Simulation summary

At the HSE level, K1 Sc1 Se2 (R3m) shows a computed minimum direct band gap of 2.626 eV.